{"compound": "Ni2Sn3", "space_group": "P-3m1", "method": "HSE", "near-Fermi-level density of states (DOS, window half-width ≈ 0.2 eV) [states/eV per atom]": 0.383}
{"compound": "TiSiGe", "space_group": "Fdd2", "system": "ε_[100] = +3%, uniaxial", "method": "LAK", "near-Fermi-level density of states (DOS, window half-width ≈ 0.2 eV) [states/eV per atom]": 0.319}
{"compound": "Fe3Pt2PdNi2", "space_group": "Pmmm", "method": "r2SCAN-L", "near-Fermi-level density of states (DOS, window half-width ≈ 0.2 eV) [states/eV per atom]": 0.598, "spin polarization around the Fermi energy [%]": -50.00, "highest spin moment of any atom [μB]": 3.007}
{"compound": "BaMg2LaFe", "space_group": "P4/mmm", "system": "(001)-plane biaxial strain: +2%, cell clamped out of plane", "method": "LAK", "near-Fermi-level density of states (DOS, window half-width ≈ 0.2 eV) [states/eV per atom]": 0.821}
{"compound": "Sc4Ir2Mg", "space_group": "R-3m", "system": "lattice parameters set to Sc4Ir2Zn values", "method": "vdW-DF-C09", "near-Fermi-level density of states (DOS, window half-width ≈ 0.2 eV) [states/eV per atom]": 0.837}
{"compound": "Sr2RuPdZn", "space_group": "Imm2", "method": "GGA-PBEsol", "near-Fermi-level density of states (DOS, window half-width ≈ 0.2 eV) [states/eV per atom]": 0.614}
{"compound": "NbRh", "space_group": "Pmma", "method": "LDA", "near-Fermi-level density of states (DOS, window half-width ≈ 0.2 eV) [states/eV per atom]": 1.017, "mean carrier speed at the Fermi energy [10⁵ m/s]": 4.094}
{"compound": "Ca5PdAg4", "space_group": "P4/mmm", "system": "uniaxial strain ∥ [100]: +1%, transverse dimensions constant", "method": "LDA", "near-Fermi-level density of states (DOS, window half-width ≈ 0.2 eV) [states/eV per atom]": 0.588, "E_strained − E_unstrained [meV per atom]": 0.633, "uniaxial stress (+ tensile, − compressive) [GPa]": 0.730}
{"compound": "TiCu2", "space_group": "Cmmm", "method": "GGA-PBEsol", "near-Fermi-level density of states (DOS, window half-width ≈ 0.2 eV) [states/eV per atom]": 0.885}
{"compound": "Pd7Ge", "space_group": "Fm-3m", "system": "-1.2% equibiaxial strain in (001)", "method": "GGA-PBEsol", "near-Fermi-level density of states (DOS, window half-width ≈ 0.2 eV) [states/eV per atom]": 1.277, "E_strained − E_unstrained [meV per atom]": 2.218, "mean biaxial stress (tension positive) [GPa]": -1.987}
{"compound": "W2N", "space_group": "P4_2/mnm", "method": "AM05", "near-Fermi-level density of states (DOS, window half-width ≈ 0.2 eV) [states/eV per atom]": 0.632}
{"compound": "FeCo2Ga3", "space_group": "P4/mmm", "method": "r²SCAN", "remark": "doubtful: the average over energy may be far from the value at the Fermi level itself, and can even change the other way", "near-Fermi-level density of states (DOS, window half-width ≈ 0.2 eV) [states/eV per atom]": 0.688}
{"compound": "TiRuCo2Si5", "space_group": "P3m1", "method": "WC", "near-Fermi-level density of states (DOS, window half-width ≈ 0.2 eV) [states/eV per atom]": 0.290}
{"compound": "VPtTe4", "space_group": "P2/m", "method": "SCAN", "near-Fermi-level density of states (DOS, window half-width ≈ 0.2 eV) [states/eV per atom]": 0.394, "spin polarization around the Fermi energy [%]": 12.52, "highest spin moment of any atom [μB]": 1.977}
{"compound": "Ru5Ir", "space_group": "Cmmm", "system": "on the lattice of Fe5Ir", "method": "GGA-PBEsol", "near-Fermi-level density of states (DOS, window half-width ≈ 0.2 eV) [states/eV per atom]": 1.372}
{"compound": "HfTaV2O6", "space_group": "R3", "system": "on the lattice of TiTaV2O6", "method": "WC", "near-Fermi-level density of states (DOS, window half-width ≈ 0.2 eV) [states/eV per atom]": 0.590, "spin polarization around the Fermi energy [%]": 34.07, "highest spin moment of any atom [μB]": 1.900}
{"compound": "CaNb2In4", "space_group": "I4/mmm", "method": "LDA", "near-Fermi-level density of states (DOS, window half-width ≈ 0.2 eV) [states/eV per atom]": 0.679}
{"compound": "HfTiMoPd", "space_group": "P4mm", "system": "+1.2% equibiaxial strain in (001)", "method": "HSE", "near-Fermi-level density of states (DOS, window half-width ≈ 0.2 eV) [states/eV per atom]": 0.486, "mean carrier speed at the Fermi energy [10⁵ m/s]": 5.450}
{"compound": "BaCa3Sn2Sb4", "space_group": "C2", "method": "GGA-PBEsol", "near-Fermi-level density of states (DOS, window half-width ≈ 0.2 eV) [states/eV per atom]": 0.378}
{"compound": "Mn2SnGe", "space_group": "I4mm", "method": "HSE", "near-Fermi-level density of states (DOS, window half-width ≈ 0.2 eV) [states/eV per atom]": 0.269, "mean carrier speed at the Fermi energy [10⁵ m/s]": 2.540}
{"compound": "La2Zn5Al3", "space_group": "P-4m2", "system": "at 4.5 GPa", "method": "HISS+SOC", "remark": "doubtful", "near-Fermi-level density of states (DOS, window half-width ≈ 0.2 eV) [states/eV per atom]": 0.297}
{"compound": "La2Pt2CuAuZn4", "space_group": "P-4m2", "system": "uniaxial strain ∥ [110]: +2.25%, transverse dimensions constant", "method": "GGA-PBEsol", "near-Fermi-level density of states (DOS, window half-width ≈ 0.2 eV) [states/eV per atom]": 0.548, "E_strained − E_unstrained [meV per atom]": 3.064, "uniaxial stress (+ tensile, − compressive) [GPa]": 2.302}
{"compound": "TaWTiS6", "space_group": "Cm", "method": "LDA", "near-Fermi-level density of states (DOS, window half-width ≈ 0.2 eV) [states/eV per atom]": 0.431}
{"compound": "Pd2Pb", "space_group": "P6_3/mmc", "system": "(0001)-plane biaxial strain: +2%, cell clamped out of plane", "method": "MS-B86bl", "remark": "doubtful: the average over energy may be far from the value at the Fermi level itself, and can even change the other way", "near-Fermi-level density of states (DOS, window half-width ≈ 0.2 eV) [states/eV per atom]": 0.518}
{"compound": "Zr3Ga2", "space_group": "P4/mbm", "method": "LDA", "near-Fermi-level density of states (DOS, window half-width ≈ 0.2 eV) [states/eV per atom]": 1.128}
{"compound": "LuNiSi2", "space_group": "Cmcm", "method": "AM05", "near-Fermi-level density of states (DOS, window half-width ≈ 0.2 eV) [states/eV per atom]": 0.572}
{"compound": "BaPbNCl", "space_group": "Pmm2", "method": "r²SCAN", "near-Fermi-level density of states (DOS, window half-width ≈ 0.2 eV) [states/eV per atom]": 0.252, "mean carrier speed at the Fermi energy [10⁵ m/s]": 3.633}
{"compound": "A15 V3Sn", "space_group": "Pm-3n", "system": "-1.5% equibiaxial strain in (111)", "method": "r²SCAN", "remark": "doubtful: the average over energy may be far from the value at the Fermi level itself, and can even change the other way", "near-Fermi-level density of states (DOS, window half-width ≈ 0.2 eV) [states/eV per atom]": 1.351}
{"compound": "TaV2C2", "space_group": "Cmc21", "method": "TPSS", "near-Fermi-level density of states (DOS, window half-width ≈ 0.2 eV) [states/eV per atom]": 0.444}
{"compound": "cubic SrVO3", "system": "+4.5% [110]/[001] shear strain", "method": "r²SCAN", "near-Fermi-level density of states (DOS, window half-width ≈ 0.2 eV) [states/eV per atom]": 0.293, "spin polarization around the Fermi energy [%]": 92.27, "highest spin moment of any atom [μB]": 0.882, "E_strained − E_unstrained [meV per atom]": 9.003, "τ [GPa]": 5.681}
{"compound": "Mo5Fe3", "space_group": "Cmmm", "method": "r²SCAN", "near-Fermi-level density of states (DOS, window half-width ≈ 0.2 eV) [states/eV per atom]": 0.710, "spin polarization around the Fermi energy [%]": 19.18, "highest spin moment of any atom [μB]": 2.449}
{"compound": "Co5Ni", "space_group": "Cmmm", "system": "ε_[100] = +1.6%, uniaxial", "method": "WC", "near-Fermi-level density of states (DOS, window half-width ≈ 0.2 eV) [states/eV per atom]": 1.131, "spin polarization around the Fermi energy [%]": -73.77, "highest spin moment of any atom [μB]": 1.719}